First-principles data

Q: What does r²SCAN ΔSCF on r²SCAN+rVV10 geometries give for a C atom (in C2H6NSi; bonded to 3 H and N; one of 2 alike) of reacted SiH3(NMe2) (split into C2H6NSi (on Ir) and 3 × H (on Ir)) on bare Ir(111) (coverage 0.98 per nm²) (remark: not checked against measurements; other products may be lower; the hole is probably overscreened in this small cell; a charge-transfer final state, so the main line may lie higher)?
A: The core-level C 1s binding-energy shift (relative to C bonded to 3 H and N in gaseous SiH3(NMe2), after adding the adsorbate-free surface's work function) is -0.03 eV and the final-state (screening) part of the C 1s shift (relative to C bonded to 3 H and N in gaseous SiH3(NMe2), after adding the adsorbate-free surface's work function) is -1.58 eV.

Task: estimate the r²SCAN ΔSCF on r²SCAN+rVV10 geometries result for a C atom (bonded to 3 H and C; one of 4 alike) of intact adsorbed SiH3(NiPr2) on hydroxylated (-111) face of monoclinic-phase HfO2 bearing 2.3 terminal and 2.3 bridging OH groups per square nanometer (coverage 0.76 per nm²) (remark: not checked against measurements).
Answer: C 1s binding energy shift relative to C bonded to 3 H and C in gas-phase SiH3(NiPr2) -0.69 eV, ΔBE_initial-state(C 1s) vs. C bonded to 3 H and C in SiH3(NiPr2)(g) 0.18 eV and final-state contribution to the C 1s core-level shift relative to C bonded to 3 H and C in gas-phase SiH3(NiPr2) -0.87 eV